DFT results

transition-state theory on rev-vdW-DF2//r2SCAN+rVV10 run on clean W(110) surface, reaction [C2H3O2]* + MoO2(acac)2 → acac* + [C2H3O2]MoO2(acac)* (MoO2(acac)2 = bis(acetylacetonato)dioxomolybdenum) at a full inhibitor layer of acetic acid (bound by AcOH → C2H3O2* + ½ H2; 7.4 per nm²), less one molecule per cell,, 1.48 nm² cell, gas at 10 Pa (remark: not checked against measurements; from a constrained structure, not a true saddle; its electronic state is in doubt; the final products' energy is unknown; with estimated vibrations) finished: log10 of the net rate per site in s⁻¹, ignoring competing reactions (150 °C) = -77.6, log10 of the net rate per site in s⁻¹, ignoring competing reactions (250 °C) = -63.9, log10 of the net rate per site in s⁻¹, ignoring competing reactions (350 °C) = -54.6
transition-state theory on r2SCAN+rVV10 run on O-precovered Ru(0001) (θ = 0.25 ML, hcp hollows, 2×2 structure), reaction HfCp(NMe2)3 → Hf(NMe2)3* + C5H5* (HfCp(NMe2)3 = (cyclopentadienyl)tris(dimethylamido)hafnium), 1.01 nm² cell, gas at 10 Pa (remark: this method missed its lab check on sticking probabilities; crowded by its periodic images; from a constrained structure, not a true saddle; the adsorbed molecule has a nearly broken bond; the product can fall back, so it assumes a further step that takes 1 s; with estimated vibrations) finished: log10 of the net rate per site in s⁻¹, ignoring competing reactions (150 °C) = 3.7, log10 of the net rate per site in s⁻¹, ignoring competing reactions (250 °C) = 3.8, log10 of the net rate per site in s⁻¹, ignoring competing reactions (350 °C) = 3.2, log10 of the net rate per site in s⁻¹, ignoring competing reactions (450 °C) = 0.4
transition-state theory on HSE06-D3(BJ)//r2SCAN+rVV10 run on amorphous HfO₂ with 6.7 OH/nm², reaction O-[C6H12BO2]* + HfCl4 → O-HfCl3* + [C6H12BO2]Cl at a full inhibitor layer of pinacolborane (bound by HBpin + H* → BC6H12O2* + H2; 3.3 per nm²), 1.19 nm² cell, gas at 10 Pa (remark: not checked against measurements; a surface atom is drawn up, over an unknown barrier; an unconfirmed saddle; includes a rearrangement of the surface; one patch of a glass that a learned potential made; other bonds change too; the top may be a constrained point on the way into the layer; with estimated vibrations) finished: log10 of the net rate per site in s⁻¹, ignoring competing reactions (150 °C) = -14.4, log10 of the net rate per site in s⁻¹, ignoring competing reactions (250 °C) = -11.9, log10 of the net rate per site in s⁻¹, ignoring competing reactions (350 °C) = -10.2
transition-state theory on r2SCAN+rVV10 run on amorphous SiO₂ with 4.1 OH/nm², reaction C6H15Si* + H2 → C6H16Si + H* at a full inhibitor layer of butyl(dimethylamino)dimethylsilane (bound by SiMe2(nBu)(NMe2) + H* → SiC6H15* + C2H7N; 2.1 per nm²), 1.45 nm² cell, gas at 10 Pa (remark: this method missed its lab check on layers' densities and losses; one patch of a glass that a learned potential made; the slab has a lower form) finished: log10 of the net rate per site in s⁻¹, ignoring competing reactions (150 °C) = -28.4, log10 of the net rate per site in s⁻¹, ignoring competing reactions (250 °C) = -22.5, log10 of the net rate per site in s⁻¹, ignoring competing reactions (350 °C) = -18.6, log10 of the net rate per site in s⁻¹, ignoring competing reactions (450 °C) = -15.7